Simulation summary

Calculations on thermal ALD of NiSi on Ni/Si-terminated NiSi(010) (axes b < a < c) from Ni(iPr-amd)2, then SiH3Cl (doses: 10 Pa for 2 s then 100 Pa for 10 s, with 5 s purges, iPr-amd: N,N'-diisopropylacetamidinate) with a mean-field microkinetic model on optB88-vdW//rev-vdW-DF2 (worse than guessing on published processes) (remark: this model missed its lab check; growth from the precursor alone may be false; the precursor already loosens a ligand as it lands; the model has no sink for the precursor's carbon, so any that stays limits growth; saturation is unsure, as dense layers rebuild the surface; no growth of NiSi, with solid Si3N4 favoured; that may be false, as this functional puts deposition too far uphill; not yet steady) yield a net Ni growth per cycle (300 °C) of 0.00 atoms/nm² and a net Si growth per cycle (300 °C) of 0.0060 atoms/nm².